Calculated properties

Compound & Space group & Functional & Bulk modulus [GPa] \\
\hline
tetragonal TiCuAl & P4/nmm, #129 & DFT-PBEsol & 130 \\
cubic Be$_5$Cu & F$\bar{4}$3m, #216 & MACE-MPA-0 (machine-learned potential) & 153 \\
trigonal Ba$_2$SrSb$_2$ & P$\bar{3}$m1, #164 & vdW-DF-cx & 30 \\
cubic Ba$_2$BiO$_6$ & Fm$\bar{3}$m, #225 & DFT-PBEsol & 52 \\